Calculated properties

r2SCAN run on amorphous oxide with a metal composition of In:Ga:Zn = 1:3:6, O atom (bonded to 1 Ga and 2 Zn at 1.81 to 1.94 Å), quenched, defect-free, sample ID 7 (remark: such values missed their lab check; a learned potential made the glass) finished: quadrupole coupling C_Q of ¹⁷O = 4.31 MHz, field-gradient asymmetry η = 0.69
HSE06 on r²SCAN geometries run on amorphous InGaZnO4 with a low mass density of 4.75 g cm⁻³, O atom (bonded to 2 Ga and 1 Zn; 3.04 Å from the defect) at interstitial H (charge -1; as a hydroxyl; nearest metals Zn at 2.6 Å, Zn at 2.7 Å, In at 3.0 Å, Ga at 3.5 Å and In at 3.8 Å) (remark: such values missed their lab check; a learned potential made the glass; the structure isn't a minimum in HSE06; metals trap two of the electrons, and in HSE06 such forms are almost never as stable as charge +1; includes a lasting rearrangement of the glass) finished: quadrupole coupling C_Q of ¹⁷O = 5.58 MHz
HSE06 on r²SCAN geometries run on amorphous In-Zn oxide (In:Zn = 1:3), O atom (bonded to 4 Zn at 1.90 to 2.02 Å), defect-free, quenched sample 6 (remark: such values missed their lab check; a learned potential made the glass) finished: quadrupole coupling C_Q of ¹⁷O = 1.77 MHz
LAK on r²SCAN geometries run on amorphous oxide with a metal composition of In:Ga:Zn = 1:3:2, O atom (bonded to 1 In and 2 Ga; 3.76 Å from the defect) at an O vacancy (charge 0; the missing O was bonded to 2 Ga and 1 Zn; nearest metals Ga at 1.5 Å, Ga at 1.6 Å, Zn at 1.9 Å, Ga at 3.5 Å and Zn at 3.5 Å) (remark: such values missed their lab check; a learned potential made the glass) finished: quadrupole coupling C_Q of ¹⁷O = 4.76 MHz
LAK on r²SCAN geometries run on amorphous oxide with a metal composition of In:Ga:Zn = 1:1:2, O atom (bonded to 1 Ga and 2 Zn; 3.71 Å from the defect) at an O vacancy with one H 4.3 Å away (charge -1; as H on metal; the missing O was bonded to 2 In and 2 Zn; the metals nearest to the vacant site are In at 1.7 Å, Zn at 1.9 Å, Zn at 2.0 Å, Zn at 2.6 Å and Zn at 3.3 Å) (remark: such values missed their lab check; a learned potential made the glass; it may ionize in a larger cell; metals trap two of the electrons, and in HSE06 such forms are almost never as stable as charge +1; includes a lasting rearrangement of the glass) finished: quadrupole coupling C_Q of ¹⁷O = 4.01 MHz
HSE06 on r²SCAN geometries run on amorphous oxide with a metal composition of In:Ga:Zn = 4:1:1, O atom (bonded to 2 In and 1 Ga at 1.96 to 2.11 Å), quenched, defect-free, sample ID 6 (remark: such values missed their lab check; a learned potential made the glass) finished: quadrupole coupling C_Q of ¹⁷O = 3.40 MHz
LAK on r²SCAN geometries run on amorphous In-Ga-Zn oxide (In:Ga:Zn = 2:3:1), O atom (bonded to 1 In, 1 Ga and 1 Zn; 3.92 Å from the defect) at an O vacancy (charge 0; the missing O was bonded to 2 In and 1 Ga; nearest metals Ga at 1.5 Å, In at 2.4 Å, In at 2.5 Å, Zn at 2.9 Å and Ga at 2.9 Å) (remark: such values missed their lab check; a learned potential made the glass) finished: quadrupole coupling C_Q of ¹⁷O = 4.27 MHz
HSE06 on r²SCAN geometries run on amorphous In-Ga-Zn oxide (In:Ga:Zn = 10:1:1), O atom (bonded to 3 In at 2.02 to 2.16 Å), defect-free, quenched sample 7 (remark: such values missed their lab check; a learned potential made the glass; the sign means little, as η is near 1) finished: quadrupole coupling C_Q of ¹⁷O = 5.42 MHz